Simulation summary

Compound, Symmetry, Theory, "Calculated band gap by G0W0, before the exciton [eV]"
potassium magnesium chloride, P4/mbm, "G0W0@r2SCAN, before the exciton", 8.08
lithium orthoniobate, Pmn2₁, "G0W0@r2SCAN, before the exciton", 8.15
fergusonite YNbO4, C2/c, "G0W0@r2SCAN, before the exciton", 5.68
BaBiIO₂, Cmcm, "G0W0@r2SCAN, before the exciton", 4.50
Rb2Ac2SeS3, Pm, "G0W0@r2SCAN, before the exciton", 4.31
Li₆NbPS₈, F4̄3m, "G0W0@r2SCAN, before the exciton", 5.40
antifluorite Na2S, Fm-3m, "G0W0@r2SCAN, before the exciton", 4.78
H₂KP, P2₁/m, "G0W0@r2SCAN, before the exciton", 4.43
CaSiN2, I-42d, "G0W0@r2SCAN, before the exciton", 6.15
Na3Nb3O6(BO3)2, Cc, "G0W0@r2SCAN, before the exciton", 5.14
As₃HSr₅, P6₃/mcm, "G0W0@r2SCAN, before the exciton", 1.67
BeHPSr, P4/nmm, "G0W0@r2SCAN, before the exciton", 2.25
Cu₃Sb₄Sc₃, I4̄3d, "G0W0@r2SCAN, before the exciton", 0.65
BeO₃Si, Aem2, "G0W0@r2SCAN, before the exciton", 9.28
CsLuO2, R-3m, "G0W0@r2SCAN, before the exciton", 4.50
lithium beryllium phosphate, I4̄, "G0W0@r2SCAN, before the exciton", 10.39
BrClHSc, P6₃mc, "G0W0@r2SCAN, before the exciton", 4.70
potassium trichlorostannate, Pnma, "G0W0@r2SCAN, before the exciton", 3.30
lithium oxalate, P1̄, "G0W0@r2SCAN, before the exciton", 7.34
NaCaAsO4, Pnma, "G0W0@r2SCAN, before the exciton", 7.10
beta-rubidium silanide, -, "G0W0@r2SCAN, before the exciton", 4.00
RbZn2PS, I4mm, "G0W0@r2SCAN, before the exciton", 3.13
zirconium nitride chloride, R3̄m, "G0W0@r2SCAN, before the exciton", 2.95
rock-salt CaO, Fm-3m, "G0W0@r2SCAN, before the exciton", 6.45